| Compound | System | Method | Remark | Apparent barrier (transition state vs. separated reactants) [eV] | Activation barrier from the adsorbed state [eV] |
|---|---|---|---|---|---|
| a-SiO2 (4.1 OH/nm²) | reaction MoF6 → MoF5* + F* at a full inhibitor layer of trimethoxy(propyl)silane (bound by Si(nPr)(OMe)3 + H* → SiC5H13O2* + CH4O; 2.8 per nm²), less one molecule per cell,, 1.45 nm² supercell | optB88-vdW//r2SCAN+rVV10 | not checked against measurements; an unconfirmed saddle; one patch of a glass that a learned potential made; the slab has a lower form | 0.15 | 0.84 |